body-centered cubic Mo(100) with one adsorbed C atom in each surface cell, cell cross-section parallel to the surface: 159 Å² by PBEsol + Boltzmann transport (remark: the same calculation in r2SCAN missed its lab check; the bare face reconstructs in this cell) → degree of diffuse electron scattering, 1 - p (0 when purely specular) 0.718, surface-scattering contribution to the resistivity–thickness product per surface, thick-film limit 8.79 μΩ cm nm, diffuse scattering cross section per defect 15.0 Å², defect-induced increase in the resistivity-thickness product, scaled to a defect density of 1 nm⁻² 1.84 μΩ cm nm
Si-terminated CaF2-type CoSi$_{2}$(100) with a single H atom adsorbed per surface supercell, cell cross-section parallel to the surface: 113 Å² by LAK + Boltzmann transport (remark: the same calculation in r2SCAN missed its lab check on pure metals; the bare face reconstructs in this cell) → degree of diffuse electron scattering, 1 - p (0 when purely specular) 0.557, surface-scattering contribution to the resistivity–thickness product per surface, thick-film limit 9.06 μΩ cm nm, diffuse scattering cross section per defect -9.4 Å², defect-induced increase in the resistivity-thickness product, scaled to a defect density of 1 nm⁻² -1.53 μΩ cm nm
hcp Ru(10-13) with a flat, clean surface, cut with its top layer 0.20 Å above the next, primitive surface cell by r2SCAN + Boltzmann transport (remark: this method missed its lab check) → degree of diffuse electron scattering, 1 - p (0 when purely specular) 0.611, resistivity size-effect coefficient per surface, Δρ × t, thick-film limit, average over current directions 5.86 μΩ cm nm, resistivity increase due to surface scattering times film thickness, per surface, for thick films carrying current along [1$\bar{2}$10] 3.18 μΩ cm nm, resistivity increase due to surface scattering times film thickness, per surface, for thick films carrying current along [30$\bar{3}$$\bar{2}$] 8.52 μΩ cm nm, fraction of drift momentum lost in electron scattering, 1 - p, before relaxation (0 if specular) 0.636, thickness-normalized surface resistivity contribution, Δρ·t per surface, thick film, hypothetical perfectly diffuse surface 9.58 μΩ cm nm
(110) face of CsCl-type IrAl with an isolated S adatom in each surface cell, cell cross-section parallel to the surface: 101 Å² by PBEsol + Boltzmann transport (remark: the same calculation in r2SCAN missed its lab check on pure metals; a wider cell would probably scatter more) → degree of diffuse electron scattering, 1 - p (0 when purely specular) 0.338, resistivity size-effect coefficient per surface, Δρ × t, thick-film limit, average over current directions 13.81 μΩ cm nm, resistivity increase due to surface scattering times film thickness, per surface, for thick films carrying current along [001] 7.56 μΩ cm nm, resistivity increase due to surface scattering times film thickness, per surface, for thick films carrying current along [1$\bar{1}$0] 19.86 μΩ cm nm, diffuse scattering cross section per defect 10.7 Å², defect-induced increase in the resistivity-thickness product, scaled to a defect density of 1 nm⁻² 4.37 μΩ cm nm